DFT results

tetragonal Co$_{2}$SSe (P4mm, No. 99), same cell size and shape as Fe$_{2}$SSe by DFT-LDA -> DOS near E$_{F}$ (about ±0.2 eV) 1.150 states/eV per atom, avg. Fermi velocity v$_{F}$ 2.254 10⁵ m/s, spin polarization P close to the Fermi level 15.20 %, largest on-site spin moment 0.148 μ_B
Au5Sb (R32), -1.6% biaxial strain in the (0001) plane by GGA-PBEsol -> DOS near E$_{F}$ (about ±0.2 eV) 0.360 states/eV per atom, mean biaxial stress (tension positive) -1.615 GPa
tetragonal K$_{2}$PdF$_{4}$ (I4/mmm, No. 139), under biaxial strain of -3% in the (001) plane by GGA-PBEsol -> DOS near E$_{F}$ (about ±0.2 eV) 0.266 states/eV per atom
trigonal AlSbNP (P3m1, No. 156) by RPBE -> DOS near E$_{F}$ (about ±0.2 eV) 0.147 states/eV per atom
hexagonal MnTe (P6$_{3}$/mmc, No. 194), under +4.5% shear between [11-20] and [0001] by GGA-PBEsol (remark: doubtful) -> DOS near E$_{F}$ (about ±0.2 eV) 0.350 states/eV per atom
Sr2HfNbO6 (P4/mmm), at 6 GPa by WC -> DOS near E$_{F}$ (about ±0.2 eV) 0.209 states/eV per atom
GePb2C2 (R3m) by r²SCAN+rVV10 -> DOS near E$_{F}$ (about ±0.2 eV) 0.384 states/eV per atom
tetragonal Ti$_{2}$CoAl$_{3}$ (P4mm, No. 99), at 2.5 GPa by GGA-PBE -> DOS near E$_{F}$ (about ±0.2 eV) 0.777 states/eV per atom